Calculated properties

- hexagonal Sb2Te [No. 164]: rev-vdW-DF2 net spin moment 0.00 Bohr magnetons per atom
- La5GeS4 [No. 87]: r²SCAN+rVV10 net spin moment 0.00 Bohr magnetons per atom
- Cd8Zn3IrTe12 [P1]: r²SCAN+rVV10 net spin moment 0.04 Bohr magnetons per atom
- SrCu11 [No. 141]: DFT (r2SCAN) net spin moment 0.00 Bohr magnetons per atom